{"formula": "LiMg₁₀Pb", "sg": "P6̄2m", "xc": "DFT (PBE)", "mean atomic volume [Å^3/atom]": 23.2}
{"formula": "C₂Ge₂HfSi₃", "sg": "P3m1", "case": "P = 12 GPa", "xc": "DFT (PBE)", "density of states N(E) averaged over approximately E_F ± 0.2 eV [states/eV per atom]": 0.416}
{"formula": "CdMgS₂", "sg": "P3m1", "case": "P = 2 GPa", "xc": "WC", "calculated lowest direct band-gap energy E_dir [eV]": 2.049}
{"formula": "Mo₃N₄Nb", "sg": "Cmmm", "xc": "DFT (PBEsol)", "remark": "without LO-TO splitting", "top zone-centre optical mode [cm⁻¹]": 601}
{"formula": "NbO₈TaV₂", "sg": "C2/m", "case": "+3% (100) biaxial strain", "xc": "DFT-LDA", "mean atomic volume [Å^3/atom]": 10.7}
{"formula": "rock-salt HfN", "sg": "Fm3̄m", "case": "P = 3 GPa", "xc": "MACE-MPA-0 (machine-learned potential)", "remark": "without LO-TO splitting", "top zone-centre optical mode [cm⁻¹]": 406}
{"formula": "Na2Li3F5", "sg": "I4/mmm", "case": "+1.5% biaxial strain in the (001) plane", "xc": "DFT (PBE)", "calculated lowest direct band-gap energy E_dir [eV]": 6.562}
{"formula": "Cu₂NiSn", "sg": "F4̄3m", "case": "P = 5 GPa", "xc": "DFT (PBE)", "cell length a [Å]": 6.000, "density [g/cm3]": 9.364, "mean nearest-neighbor separation [Å]": 2.598, "minimum distance from Ni to its nearest neighbors [Å]": 2.598, "first-shell Ni bond distance (max.) [Å]": 2.598, "relative volume change [%]": -3.485}